Relaxed structures from a DFT study of interstitial Pd in GaAl3P4 (P-43m)

They can include metastable forms and reference structures, such as a clean host or a free molecule. Learned potentials proposed many of the starting structures, and made any amorphous part.

A periodic cell (Al36Ga12P48Pd, charge +1, atomic moments summing to 0.7 μB), relaxed in r2SCAN:
97
Lattice="5.4726 10.9453 5.4726 5.4726 5.4726 -10.9453 -5.4726 10.9453 -5.4726" pbc="T T T"
P 1.28 17.778 -15.063
Al 2.727 21.856 -13.675
Al 2.594 16.355 -13.618
P 4.089 12.329 -12.316
P 1.302 15.001 -12.263
Al 2.727 19.157 -10.964
Ga 5.452 10.966 -10.936
Al 2.73 13.67 -10.923
Ga -0.023 16.426 -10.916
Ga 5.467 21.903 -10.934
P 4.088 9.58 -9.59
P 1.351 12.312 -9.562
P -1.375 15.04 -9.561
P 4.118 15.038 -9.586
P 1.391 17.775 -9.579
P 4.1 20.514 -9.591
Al 5.431 8.211 -8.204
Al 2.75 10.958 -8.224
Al 0.008 13.694 -8.186
Al 5.495 13.671 -8.219
Al 2.764 16.413 -8.214
Al 0.022 19.137 -8.206
Al 5.468 19.152 -8.216
Al 2.729 21.874 -8.213
Al 8.203 21.888 -8.205
Al 5.441 24.601 -8.217
P 1.42 9.533 -6.877
P 6.826 9.558 -6.853
P 4.119 12.313 -6.857
P 9.546 17.789 -6.862
P 4.088 6.828 -6.839
P -1.37 12.313 -6.816
P 1.405 15.039 -6.847
P 6.845 15.042 -6.847
P 4.111 17.788 -6.841
P 1.375 20.51 -6.838
P 6.828 20.526 -6.846
P 4.087 23.245 -6.843
Ga -0.002 5.475 -5.472
Al 2.754 8.186 -5.451
Ga 0.156 10.892 -5.514
Ga 5.474 10.937 -5.478
Al -2.873 13.736 -5.54
Al 2.794 13.693 -5.48
Al 8.196 13.66 -5.48
Ga 0.03 16.391 -5.494
Ga 5.486 16.418 -5.477
Ga 10.885 16.397 -5.495
Al 2.738 19.143 -5.469
Al 8.194 19.156 -5.484
Ga 5.462 21.886 -5.469
Al 2.736 24.618 -5.467
P 1.353 6.854 -4.096
P -1.376 9.605 -4.09
P 4.127 9.556 -4.104
Pd -1.404 12.325 -4.094
P 1.486 12.315 -4.084
P 6.837 12.298 -4.107
P -1.361 15.006 -4.113
P 9.553 15.029 -4.108
P 4.132 15.056 -4.097
P 1.366 17.773 -4.101
P 6.851 17.783 -4.106
P 4.102 20.516 -4.093
Al 5.471 19.136 -2.751
Al 2.734 5.482 -2.748
Al 0.007 8.226 -2.713
Al 2.8 10.92 -2.711
Al 0.137 13.724 -2.683
Al 5.49 13.676 -2.731
Al 2.762 16.429 -2.744
Al 8.198 16.401 -2.734
Al -0.01 19.136 -2.742
Al 2.727 21.868 -2.717
P 1.306 4.146 -1.417
P 4.117 6.819 -1.375
P 1.399 9.569 -1.367
P -1.368 12.306 -1.404
P 4.131 12.314 -1.354
P 6.84 15.046 -1.354
P -1.379 17.769 -1.381
P 4.103 17.805 -1.362
P 1.343 20.517 -1.369
P 1.422 15.087 -1.325
Al 2.762 8.192 -0.002
Ga 0.018 10.925 -0.015
Ga 5.489 10.934 0.011
Al 2.76 13.665 0.017
Al 2.722 19.172 -0.009
P 1.392 6.828 1.361
P 4.11 9.569 1.366
P 1.361 12.312 1.36
P 6.856 12.308 1.385
P 4.101 15.057 1.369
P 1.376 17.797 1.373
Al 2.727 10.93 2.72
Al 5.447 13.663 2.715

A periodic cell (Al18Ga6P24Pd, charge +2, atomic moments summing to 1.2 μB), relaxed in r2SCAN with forces of up to 0.15 eV/Å left:
49
Lattice="-5.4726 -5.4726 5.4726 -5.4726 5.4726 5.4726 -5.4726 0 -10.9453" pbc="T T T"
P -6.867 1.366 -6.834
Al -8.23 -2.745 -5.466
Ga -5.501 -0.004 -5.467
Al -8.169 2.746 -5.447
P -9.587 -4.101 -4.08
P -6.859 -1.383 -4.116
P -9.579 1.339 -4.086
P -4.142 1.375 -4.109
Al -2.789 0.004 -2.754
Al -5.5 -2.751 -2.738
Al -10.971 -2.748 -2.726
Al -8.183 -0.061 -2.701
Al -10.935 2.719 -2.669
Al -5.501 2.728 -2.739
P -6.866 -4.097 -1.367
P -9.609 -1.376 -1.371
P -4.149 -1.351 -1.384
P -12.344 1.356 -1.36
P -6.876 1.377 -1.372
P -9.591 4.123 -1.362
Al -8.24 -2.751 -0.004
Ga -10.957 -0.014 0.001
Ga -5.519 -0.008 -0.006
Al -8.237 2.732 -0.003
P -6.866 -1.382 1.358
P -12.328 -1.348 1.386
P -9.602 1.376 1.363
P -4.154 1.371 1.36
P -6.89 4.129 1.357
P -1.477 -1.308 1.452
Al -5.516 -2.746 2.731
Al -8.286 -0.061 2.677
Al -5.536 2.744 2.673
Al -13.69 0.004 2.751
Al -2.856 0.06 2.814
P -6.9 -4.103 4.09
P -9.61 -1.372 4.111
P -4.137 -1.406 4.106
P -6.896 1.327 4.078
Ga -5.46 -5.368 5.431
Al -8.313 2.717 5.43
Al -8.253 -2.744 5.469
Ga -5.507 -0.096 5.472
Ga -10.978 -0.003 5.458
Pd -5.569 2.89 5.505
P -6.87 -1.407 6.841
P -9.617 1.36 6.848
Al -8.164 0.038 8.134
P -9.548 -1.323 9.525

A periodic cell (Al18Ga6P24Pd, charge +2, atomic moments summing to 1.2 μB), relaxed in r2SCAN with forces of up to 0.23 eV/Å left:
49
Lattice="-5.4726 -5.4726 5.4726 -5.4726 5.4726 5.4726 -5.4726 0 -10.9453" pbc="T T T"
P -7.001 1.345 -6.894
Al -8.247 -2.749 -5.504
Ga -5.483 -0.155 -5.502
Al -8.306 2.752 -5.471
P -9.592 -4.131 -4.134
P -6.881 -1.405 -4.104
P -9.624 1.347 -4.112
P -4.085 1.349 -3.98
Al -10.955 -2.741 -2.855
Al -8.176 0.048 -2.803
Al -10.981 2.717 -2.752
Al -2.663 -0.094 -2.686
Al -5.507 2.752 -2.673
P -4.122 -1.385 -1.372
P -9.596 -1.286 -1.387
P -12.356 1.377 -1.391
P -6.871 1.351 -1.354
P -9.573 4.069 -1.401
Pd -10.722 -3.073 -0.265
Al -8.123 -2.748 -0.021
Ga -5.48 -0.016 -0.019
Ga -10.987 0.079 0.007
Al -8.229 2.719 0.009
P -4.13 1.366 1.343
P -6.838 4.078 1.345
P -12.336 -1.375 1.362
P -6.854 -1.363 1.371
P -9.589 1.375 1.378
Al -2.818 -0.096 2.628
Al -5.487 -2.759 2.72
Al -13.708 0.005 2.732
Al -8.232 -0.007 2.731
Al -10.95 2.725 2.739
Al -5.492 2.711 2.727
P -6.855 -4.099 4.099
P -9.585 -1.362 4.105
P -4.138 -1.381 4.092
P -12.314 1.34 4.086
P -6.863 1.355 4.085
P -4.14 4.104 4.075
Ga -5.5 -0.007 5.441
Ga -5.495 5.456 5.447
Al -8.234 -2.75 5.456
Ga -10.947 -0.011 5.476
Al -8.225 2.704 5.454
P -6.881 -1.361 6.817
P -9.593 1.363 6.83
P -6.846 4.078 6.807
Al -8.241 -0.005 8.198

A periodic cell (Al36Ga12P48Pd, charge +1, atomic moments summing to 0.6 μB), relaxed in r2SCAN with forces of up to 0.10 eV/Å left:
97
Lattice="5.4726 10.9453 5.4726 5.4726 5.4726 -10.9453 -5.4726 10.9453 -5.4726" pbc="T T T"
Al 0.003 13.695 -13.683
P 4.101 12.309 -12.313
P 1.366 15.054 -12.317
Al 2.727 13.684 -10.954
Al 2.727 8.222 -10.917
Ga -0.065 11.061 -10.89
Ga -0.002 16.422 -10.945
Al 2.725 19.159 -10.949
P 4.107 9.583 -9.573
P 1.372 12.345 -9.552
P 4.091 15.04 -9.581
P -1.371 15.056 -9.577
P 6.785 17.698 -9.624
P 1.366 17.791 -9.579
P 4.096 20.531 -9.588
Al 2.747 5.481 -8.216
Al 0.011 8.236 -8.229
Al 5.472 8.213 -8.207
Al 2.738 10.949 -8.208
Al -2.738 10.958 -8.202
Al -0.006 13.706 -8.193
Al 5.471 13.679 -8.215
Al 2.729 16.42 -8.218
Al 5.434 19.174 -8.201
Al 2.727 21.892 -8.212
P 4.076 23.295 -6.859
P 4.103 6.844 -6.845
P 1.369 9.584 -6.844
P 6.836 9.582 -6.845
P -1.371 12.322 -6.842
P 4.096 12.321 -6.846
P 6.833 15.038 -6.836
P 1.367 15.063 -6.838
P 4.096 17.778 -6.843
P 1.364 20.526 -6.847
P 6.763 20.568 -6.743
Ga 0.07 5.588 -5.561
Al 2.722 2.759 -5.464
Al -2.737 8.222 -5.475
Al 2.753 8.231 -5.483
Ga -5.447 10.929 -5.45
Ga -0.002 10.95 -5.476
Ga 5.472 10.956 -5.478
Al -2.733 13.688 -5.472
Al 2.731 13.686 -5.479
Al 8.207 13.679 -5.473
Ga -0.004 16.431 -5.476
Ga 5.473 16.418 -5.476
Al 2.734 19.164 -5.483
P 1.391 6.867 -4.104
P -1.373 9.58 -4.11
P 4.109 9.586 -4.109
P -4.103 12.323 -4.105
P 1.366 12.317 -4.11
P 6.837 12.32 -4.102
P 9.574 15.047 -4.107
P -1.369 15.058 -4.111
P 4.098 15.052 -4.11
P 1.371 17.796 -4.11
P 6.836 17.78 -4.1
P 4.097 20.534 -4.11
Al -2.729 5.508 -2.751
Al -0.011 8.207 -2.751
Al 2.728 10.943 -2.75
Al -0.003 13.686 -2.751
Al 2.731 16.42 -2.751
Al 0.028 2.753 -2.75
Al 2.737 5.474 -2.736
Al 5.47 8.213 -2.742
Al -2.747 10.944 -2.749
Al 5.459 13.684 -2.744
Al -0.001 19.154 -2.739
P 1.372 4.11 -1.365
P 4.099 6.849 -1.379
P 1.363 9.561 -1.389
P -1.393 12.328 -1.395
P 4.097 12.301 -1.376
P 1.358 15.057 -1.378
P 6.837 15.053 -1.384
P -1.374 17.792 -1.376
P 4.088 17.82 -1.403
P 1.37 20.521 -1.376
Ga -0.064 10.902 -0.074
Ga 0.003 5.473 0.003
Al 2.73 8.205 -0.005
Ga 5.47 10.945 0
Al 2.751 13.706 -0.042
Ga -0.005 16.425 -0.006
P 4.201 15.106 1.289
P 1.369 6.843 1.369
P 4.106 9.568 1.358
P 6.844 12.311 1.364
P 1.365 17.791 1.363
Pd 2.605 13.834 2.601
Al 2.735 5.472 2.735
Al 2.728 10.911 2.729
P 4.111 12.296 4.112

A periodic cell (Al18Ga6P24Pd, charge +2, net moment 2 μB), relaxed in HSE06:
49
Lattice="-5.4726 -5.4726 5.4726 -5.4726 5.4726 5.4726 -5.4726 0 -10.9453" pbc="T T T"
P -6.837 -1.344 -9.548
P -6.853 1.386 -6.824
Al -8.344 -2.613 -5.575
Ga -5.486 0.028 -5.454
Al -8.244 2.751 -5.478
P -9.558 -4.101 -4.097
P -12.322 -1.353 -4.086
P -6.855 -1.39 -4.091
P -9.592 1.383 -4.092
Al -10.97 -2.735 -2.737
Al -8.214 0.031 -2.738
Al -2.714 0.045 -2.73
Al -10.967 2.738 -2.73
Al -5.364 -2.615 -2.611
P -9.521 -1.421 -1.427
P -6.856 1.384 -1.362
P -4.041 -1.278 -1.289
P -12.357 1.383 -1.338
P -9.652 4.054 -1.293
Ga -10.853 -0.106 -0.102
Al -8.21 -2.739 0.018
Ga -5.49 0.041 0.035
Al -8.21 2.741 0.019
P -9.589 -4.088 1.383
P -12.334 -1.343 1.387
P -6.87 -1.348 1.365
Pd -12.339 1.395 1.388
P -9.612 1.381 1.391
P -4.113 1.403 1.382
P -6.862 4.119 1.374
Al -5.509 -2.728 2.719
Al -2.743 0.041 2.729
Al -5.498 2.743 2.738
Al -10.939 -2.72 2.768
Al -8.232 -0.011 2.766
Al -13.79 -0.094 2.857
P -4.193 -1.279 4.046
P -6.829 -4.08 4.128
P -9.572 -1.377 4.12
P -12.301 1.374 4.091
P -6.881 1.395 4.101
P -4.122 4.094 4.1
Al -8.207 -2.73 5.492
Ga -10.917 -0.027 5.487
Ga -5.524 0.045 5.487
Al -8.196 2.749 5.51
Ga -5.473 5.451 5.453
P -9.587 1.386 6.852
Al -8.251 -0.016 8.218

A periodic cell (Al18Ga6P24Pd, charge +1, net moment 1 μB), relaxed in HSE06:
49
Lattice="-5.4726 -5.4726 5.4726 -5.4726 5.4726 5.4726 -5.4726 0 -10.9453" pbc="T T T"
P -6.868 -1.369 -9.532
P -6.886 1.382 -6.804
Al -8.377 -2.654 -5.515
Ga -5.499 0.015 -5.457
Al -8.248 2.765 -5.451
P -9.678 -4.099 -4.086
P -6.855 -1.393 -4.092
P -9.592 1.389 -4.065
Al -2.722 0.039 -2.752
Al -11.026 -2.732 -2.726
Al -8.203 0.017 -2.734
Al -10.981 2.734 -2.697
P -9.547 -1.416 -1.426
P -6.824 1.381 -1.384
P -4.044 -1.305 -1.323
P -12.357 1.381 -1.302
P -9.63 4.057 -1.294
Al -8.197 -2.741 -0.018
Ga -10.804 -0.059 -0.042
Ga -5.474 0.028 0.014
Ga -0.064 -0.007 0.006
Al -8.153 2.746 0.007
P -6.843 -1.369 1.348
P -9.58 -4.086 1.356
P -12.333 -1.335 1.39
Pd -12.355 1.389 1.385
P -9.485 1.379 1.378
P -4.117 1.398 1.381
P -6.827 4.136 1.365
Al -10.93 -2.712 2.737
Al -5.503 -2.736 2.723
Al -2.76 0.031 2.742
Al -5.483 2.757 2.746
Al -13.83 -0.057 2.807
Al -8.169 -0.005 2.752
Al -10.807 2.807 2.792
P -6.862 -4.077 4.111
P -9.559 -1.361 4.094
P -4.193 -1.298 4.072
P -12.3 1.371 4.057
P -6.849 1.396 4.117
P -4.139 4.117 4.132
Al -8.222 -2.719 5.487
Ga -10.915 -0.004 5.457
Ga -5.513 0.044 5.512
Al -8.205 2.74 5.505
P -6.881 -1.337 6.867
P -9.584 1.38 6.854
Al -8.251 0.002 8.25

A periodic cell (Al18Ga6P24Pd), relaxed in HSE06:
49
Lattice="-5.4726 -5.4726 5.4726 -5.4726 5.4726 5.4726 -5.4726 0 -10.9453" pbc="T T T"
P -6.847 1.386 -6.862
Al -8.222 -2.724 -5.474
Ga -5.422 0.061 -5.537
Al -8.21 2.73 -5.469
P -9.648 -4.167 -4.173
P -6.781 -1.3 -4.17
P -9.582 1.368 -4.107
Pd -8.193 -2.751 -2.736
Al -10.947 -2.726 -2.75
Al -5.478 -2.726 -2.726
Al -13.673 -0.001 -2.727
Al -8.212 0.004 -2.739
Al -2.749 -0.002 -2.747
Al -10.943 2.732 -2.736
Al -5.478 2.732 -2.736
P -4.109 -1.363 -1.365
P -12.327 1.384 -1.366
P -6.843 1.367 -1.369
P -9.568 4.103 -1.381
P -9.643 -1.306 -1.308
Al -8.199 -2.725 0
Ga -5.472 0.007 -0.001
Al -8.213 2.732 -0.006
Ga -10.999 0.06 0.063
P -9.568 -4.088 1.365
P -12.326 -1.374 1.379
P -6.834 -1.362 1.366
P -9.573 1.386 1.389
P -4.1 1.364 1.367
P -6.853 4.077 1.388
Al -5.475 -2.734 2.736
Al -13.682 0.001 2.735
Al -8.208 -0.003 2.735
Al -2.739 -0.003 2.737
Al -5.476 2.71 2.737
P -6.854 -4.107 4.083
P -9.558 -1.393 4.098
P -4.114 -1.361 4.105
P -6.851 1.364 4.107
P -4.096 4.078 4.085
P -12.245 1.3 4.177
Ga -5.531 5.402 5.411
Al -8.197 -2.748 5.476
Ga -10.888 -0.074 5.535
Ga -5.478 0.005 5.472
Al -8.224 2.728 5.469
P -6.843 -1.362 6.836
P -6.861 4.079 6.848
P -9.567 1.367 6.86

A periodic cell (Al18Ga6P24Pd, charge +4), relaxed in HSE06:
49
Lattice="-5.4726 -5.4726 5.4726 -5.4726 5.4726 5.4726 -5.4726 0 -10.9453" pbc="T T T"
P -6.822 -1.335 -9.521
P -6.855 1.382 -6.801
Al -8.403 -2.59 -5.612
Ga -5.469 0.019 -5.457
Al -8.265 2.759 -5.488
P -9.522 -4.102 -4.089
P -6.858 -1.459 -4.09
P -12.305 -1.349 -4.078
P -9.592 1.377 -4.091
P -4.116 1.38 -4.089
Al -10.973 -2.736 -2.719
Al -8.225 0.017 -2.742
Al -2.7 0.056 -2.723
Al -10.956 2.73 -2.723
Al -5.306 -2.589 -2.574
P -9.514 -1.428 -1.434
P -6.856 1.381 -1.384
P -4.011 -1.248 -1.265
P -12.388 1.398 -1.301
P -9.666 4.037 -1.278
Ga -10.834 -0.121 -0.133
Al -8.22 -2.741 0.012
Ga -5.488 0.046 0.031
Al -8.207 2.735 -0.001
P -6.882 -1.339 1.344
P -12.335 -1.283 1.388
Pd -12.342 1.404 1.394
P -9.646 1.392 1.393
P -4.117 1.41 1.381
P -6.88 4.124 1.361
Al -5.526 -2.717 2.707
Al -2.749 0.05 2.733
Al -5.51 2.738 2.721
Al -10.918 -2.711 2.78
Al -8.238 -0.034 2.773
Al -13.814 -0.12 2.892
P -4.225 -1.253 4.022
P -12.279 1.385 4.05
P -6.806 -4.068 4.145
P -9.553 -1.393 4.13
P -6.898 1.406 4.085
P -4.134 4.081 4.089
Ga -5.474 5.416 5.432
Al -8.194 -2.739 5.51
Ga -10.879 -0.065 5.498
Ga -5.538 0.056 5.48
Al -8.175 2.762 5.514
P -9.584 1.408 6.849
Al -8.272 -0.045 8.21

A periodic cell (Al18Ga6P24Pd, charge +3, net moment 1 μB), relaxed in HSE06:
49
Lattice="-5.4726 -5.4726 5.4726 -5.4726 5.4726 5.4726 -5.4726 0 -10.9453" pbc="T T T"
P -6.848 -1.36 -9.514
P -6.872 1.381 -6.796
Al -8.417 -2.599 -5.555
Ga -5.483 0.018 -5.46
Al -8.269 2.761 -5.473
P -9.603 -4.101 -4.087
P -6.857 -1.43 -4.089
P -12.332 -1.335 -4.069
P -9.599 1.386 -4.07
Al -11.009 -2.735 -2.719
Al -8.217 0.021 -2.735
Al -2.704 0.055 -2.739
Al -10.968 2.732 -2.69
Al -5.294 -2.605 -2.632
P -9.531 -1.428 -1.441
P -6.836 1.38 -1.391
P -4.016 -1.265 -1.289
P -12.389 1.392 -1.256
P -9.646 4.045 -1.278
Ga -10.796 -0.11 -0.079
Al -8.209 -2.743 -0.021
Ga -5.479 0.042 0.023
Al -8.171 2.741 -0.002
P -6.861 -1.362 1.333
P -9.583 -4.088 1.362
P -12.336 -1.306 1.384
Pd -12.342 1.397 1.385
P -9.561 1.386 1.382
P -4.115 1.402 1.381
P -6.852 4.138 1.352
Al -5.52 -2.728 2.716
Al -2.756 0.044 2.741
Al -5.501 2.744 2.725
Al -10.916 -2.709 2.759
Al -13.838 -0.102 2.841
Al -8.198 -0.027 2.756
P -4.221 -1.266 4.043
P -12.276 1.382 4.008
P -6.829 -4.075 4.136
P -9.543 -1.383 4.107
P -6.879 1.401 4.095
P -4.151 4.09 4.112
Al -8.203 -2.731 5.505
Ga -10.877 -0.047 5.468
Ga -5.534 0.055 5.497
Al -8.186 2.751 5.511
Ga -5.506 5.431 5.462
P -9.584 1.397 6.852
Al -8.279 -0.031 8.243

A periodic cell (Al18Ga6P24Pd, charge +2), relaxed in HSE06:
49
Lattice="-5.4726 -5.4726 5.4726 -5.4726 5.4726 5.4726 -5.4726 0 -10.9453" pbc="T T T"
P -6.879 -1.385 -9.501
P -6.913 1.379 -6.762
Al -8.459 -2.655 -5.5
Ga -5.499 -0.006 -5.463
Al -8.278 2.792 -5.44
P -9.734 -4.095 -4.07
P -6.857 -1.464 -4.089
P -9.595 1.391 -4.042
Al -2.717 0.053 -2.765
Al -11.077 -2.733 -2.704
Al -8.206 -0.005 -2.732
Al -10.981 2.731 -2.66
P -9.559 -1.43 -1.442
P -6.801 1.376 -1.426
P -4.017 -1.293 -1.323
P -9.62 4.044 -1.277
P -12.385 1.385 -1.225
Al -8.197 -2.747 -0.055
Ga -10.726 -0.045 -0.033
Ga -5.46 0.032 -0.001
Ga -0.099 -0.02 0.019
Al -8.104 2.745 -0.017
P -9.586 -4.086 1.331
P -6.831 -1.386 1.311
P -6.817 4.155 1.346
P -12.333 -1.262 1.388
Pd -12.353 1.384 1.381
P -9.42 1.382 1.368
P -4.113 1.394 1.379
Al -10.905 -2.685 2.727
Al -5.515 -2.739 2.72
Al -8.124 -0.02 2.742
Al -5.486 2.755 2.731
Al -13.893 -0.048 2.801
Al -2.771 0.033 2.758
Al -10.726 2.804 2.779
P -12.274 1.374 3.978
P -6.866 -4.077 4.116
P -9.526 -1.359 4.08
P -4.22 -1.287 4.072
P -6.844 1.402 4.116
P -4.175 4.115 4.143
Ga -10.878 -0.022 5.438
Al -8.216 -2.718 5.497
Ga -5.522 0.055 5.523
Al -8.198 2.738 5.509
P -6.894 -1.318 6.886
P -9.584 1.387 6.856
Al -8.283 -0.011 8.276

A periodic cell (Al18Ga6P24Pd, charge +2, net moment 2 μB), relaxed in DD-RSH-CAM:
49
Lattice="-5.4726 -5.4726 5.4726 -5.4726 5.4726 5.4726 -5.4726 0 -10.9453" pbc="T T T"
P -6.839 -1.348 -9.544
P -6.856 1.388 -6.826
Al -8.347 -2.611 -5.576
Ga -5.487 0.028 -5.454
Al -8.242 2.753 -5.478
P -9.555 -4.099 -4.095
P -12.325 -1.356 -4.083
P -6.857 -1.394 -4.089
P -9.587 1.387 -4.09
Al -10.97 -2.735 -2.737
Al -8.213 0.031 -2.74
Al -2.714 0.045 -2.731
Al -10.967 2.735 -2.729
Al -5.362 -2.612 -2.608
P -9.515 -1.427 -1.433
P -6.858 1.388 -1.367
P -4.036 -1.278 -1.289
P -12.361 1.386 -1.337
P -9.651 4.048 -1.293
Ga -10.85 -0.109 -0.106
Al -8.209 -2.74 0.018
Ga -5.491 0.042 0.035
Al -8.211 2.739 0.019
P -9.587 -4.085 1.386
P -6.873 -1.351 1.367
P -12.337 -1.342 1.39
Pd -12.34 1.396 1.389
P -9.613 1.384 1.394
P -4.11 1.406 1.385
P -6.865 4.116 1.376
Al -5.51 -2.728 2.718
Al -2.742 0.042 2.728
Al -5.498 2.743 2.737
Al -10.939 -2.717 2.766
Al -8.233 -0.011 2.764
Al -13.793 -0.095 2.859
P -4.193 -1.279 4.04
P -6.831 -4.077 4.126
P -9.57 -1.379 4.117
P -12.303 1.376 4.088
P -6.885 1.397 4.096
P -4.12 4.092 4.098
Al -8.207 -2.729 5.492
Ga -10.917 -0.027 5.488
Ga -5.525 0.046 5.488
Al -8.195 2.748 5.511
Ga -5.473 5.45 5.453
P -9.583 1.388 6.855
Al -8.249 -0.015 8.219

A periodic cell (Al18Ga6P24Pd, charge +1, net moment 1 μB), relaxed in DD-RSH-CAM:
49
Lattice="-5.4726 -5.4726 5.4726 -5.4726 5.4726 5.4726 -5.4726 0 -10.9453" pbc="T T T"
P -6.87 -1.372 -9.529
P -6.889 1.384 -6.807
Al -8.377 -2.653 -5.515
Ga -5.499 0.016 -5.457
Al -8.246 2.766 -5.451
P -9.677 -4.097 -4.083
P -6.856 -1.395 -4.09
P -9.588 1.392 -4.063
Al -2.721 0.04 -2.752
Al -11.027 -2.732 -2.725
Al -5.334 -2.664 -2.678
Al -8.202 0.017 -2.735
Al -10.982 2.731 -2.696
P -9.541 -1.422 -1.431
P -6.826 1.384 -1.388
P -4.04 -1.306 -1.324
P -12.36 1.383 -1.303
P -9.629 4.053 -1.296
Al -8.196 -2.742 -0.017
Ga -10.804 -0.063 -0.046
Ga -5.475 0.028 0.014
Ga -0.064 -0.008 0.005
Al -8.153 2.745 0.007
P -9.578 -4.083 1.359
P -6.847 -1.371 1.351
P -12.336 -1.335 1.392
Pd -12.355 1.389 1.386
P -9.485 1.381 1.38
P -4.115 1.4 1.384
P -6.829 4.133 1.368
Al -10.931 -2.71 2.735
Al -5.503 -2.736 2.722
Al -2.759 0.032 2.742
Al -5.483 2.757 2.746
Al -13.83 -0.057 2.809
Al -8.17 -0.005 2.752
P -6.864 -4.074 4.108
P -9.557 -1.364 4.091
P -4.191 -1.3 4.068
P -12.302 1.373 4.056
P -6.852 1.398 4.114
P -4.135 4.114 4.129
Al -8.222 -2.719 5.487
Ga -10.915 -0.003 5.458
Ga -5.513 0.044 5.512
Al -8.204 2.739 5.506
P -6.884 -1.34 6.868
P -9.58 1.382 6.858
Al -8.249 0.003 8.25

A periodic cell (Al18Ga6P24Pd), relaxed in DD-RSH-CAM:
49
Lattice="-5.4726 -5.4726 5.4726 -5.4726 5.4726 5.4726 -5.4726 0 -10.9453" pbc="T T T"
P -6.85 1.386 -6.863
Al -8.224 -2.721 -5.478
Ga -5.422 0.055 -5.535
Al -8.211 2.733 -5.472
P -9.643 -4.164 -4.17
P -6.782 -1.306 -4.166
P -9.577 1.374 -4.103
Al -2.75 -0.001 -2.751
Pd -8.194 -2.751 -2.736
Al -10.952 -2.725 -2.75
Al -5.47 -2.726 -2.723
Al -13.67 -0.002 -2.723
Al -8.209 0.01 -2.738
Al -10.948 2.734 -2.74
Al -5.476 2.733 -2.736
P -4.099 -1.365 -1.367
P -12.328 1.389 -1.366
P -6.844 1.374 -1.369
P -9.566 4.092 -1.384
P -9.636 -1.309 -1.313
Al -8.196 -2.724 0.004
Ga -5.471 0.003 -0.001
Al -8.211 2.733 0
Ga -10.999 0.052 0.058
P -9.566 -4.084 1.365
P -12.331 -1.379 1.383
P -6.84 -1.362 1.376
P -9.574 1.387 1.388
P -4.095 1.367 1.367
P -6.85 4.076 1.391
Al -5.476 -2.735 2.735
Al -13.684 -0.003 2.737
Al -8.213 0 2.737
Al -2.74 -0.002 2.735
Al -5.473 2.709 2.736
P -6.858 -4.107 4.078
P -9.556 -1.396 4.096
P -4.112 -1.363 4.097
P -6.854 1.367 4.104
P -4.097 4.077 4.081
P -12.248 1.302 4.174
Ga -5.53 5.406 5.413
Al -8.197 -2.749 5.473
Ga -10.887 -0.069 5.533
Ga -5.478 0.005 5.472
Al -8.226 2.723 5.471
P -6.849 -1.366 6.838
P -6.869 4.078 6.846
P -9.563 1.366 6.869

A periodic cell (Al18Ga6P24Pd, charge +4), relaxed in DD-RSH-CAM:
49
Lattice="-5.4726 -5.4726 5.4726 -5.4726 5.4726 5.4726 -5.4726 0 -10.9453" pbc="T T T"
P -6.825 -1.339 -9.516
P -6.859 1.385 -6.803
Al -8.405 -2.592 -5.611
Ga -5.469 0.017 -5.457
Al -8.263 2.762 -5.487
P -9.524 -4.097 -4.085
P -6.861 -1.463 -4.088
P -12.308 -1.353 -4.077
P -9.587 1.381 -4.089
Al -10.974 -2.736 -2.717
Al -8.224 0.015 -2.743
Al -2.7 0.056 -2.724
Al -10.955 2.727 -2.722
Al -5.305 -2.591 -2.575
P -9.512 -1.43 -1.437
P -6.857 1.386 -1.392
P -4.007 -1.251 -1.267
P -12.393 1.403 -1.305
P -9.663 4.033 -1.281
Ga -10.834 -0.118 -0.132
Al -8.221 -2.74 0.012
Ga -5.488 0.046 0.029
Al -8.207 2.732 -0.003
P -6.883 -1.342 1.345
P -9.586 -4.09 1.386
P -12.34 -1.283 1.392
Pd -12.345 1.407 1.397
P -9.64 1.397 1.398
P -4.113 1.412 1.383
P -6.884 4.119 1.363
Al -5.526 -2.717 2.707
Al -2.749 0.048 2.734
Al -5.51 2.738 2.72
Al -10.917 -2.708 2.776
Al -8.239 -0.036 2.77
Al -13.814 -0.118 2.892
P -4.224 -1.255 4.019
P -6.808 -4.066 4.142
P -9.551 -1.395 4.127
P -12.282 1.389 4.051
P -6.902 1.408 4.08
P -4.132 4.077 4.085
Ga -5.474 5.414 5.433
Al -8.193 -2.739 5.508
Ga -10.879 -0.066 5.499
Ga -5.538 0.056 5.479
Al -8.175 2.761 5.515
P -9.58 1.41 6.854
Al -8.269 -0.046 8.211

A periodic cell (Al18Ga6P24Pd, charge +3, net moment 1 μB), relaxed in DD-RSH-CAM:
49
Lattice="-5.4726 -5.4726 5.4726 -5.4726 5.4726 5.4726 -5.4726 0 -10.9453" pbc="T T T"
P -6.85 -1.364 -9.51
P -6.874 1.384 -6.8
Al -8.416 -2.596 -5.554
Ga -5.483 0.019 -5.459
Al -8.266 2.761 -5.473
P -9.598 -4.097 -4.082
P -6.859 -1.429 -4.086
P -12.333 -1.34 -4.068
P -9.594 1.389 -4.069
Al -11.008 -2.735 -2.719
Al -8.216 0.022 -2.735
Al -2.704 0.055 -2.738
Al -10.966 2.729 -2.689
Al -5.295 -2.602 -2.631
P -9.526 -1.43 -1.446
P -6.839 1.384 -1.394
P -4.012 -1.267 -1.289
P -12.396 1.398 -1.26
P -9.644 4.042 -1.279
Ga -10.799 -0.112 -0.081
Al -8.21 -2.742 -0.021
Ga -5.48 0.043 0.022
Al -8.173 2.739 -0.002
P -6.863 -1.365 1.335
P -9.579 -4.085 1.365
P -12.34 -1.309 1.387
Pd -12.344 1.399 1.387
P -9.565 1.39 1.385
P -4.112 1.404 1.383
P -6.857 4.135 1.355
Al -5.521 -2.728 2.716
Al -2.755 0.044 2.741
Al -5.501 2.744 2.724
Al -10.917 -2.709 2.756
Al -13.836 -0.104 2.842
Al -8.202 -0.028 2.753
P -4.219 -1.267 4.039
P -12.278 1.386 4.009
P -6.83 -4.073 4.135
P -9.54 -1.387 4.104
P -6.883 1.403 4.089
P -4.148 4.086 4.11
Al -8.204 -2.732 5.505
Ga -10.876 -0.049 5.47
Ga -5.534 0.056 5.495
Al -8.185 2.75 5.511
Ga -5.504 5.43 5.464
P -9.58 1.4 6.858
Al -8.277 -0.034 8.243
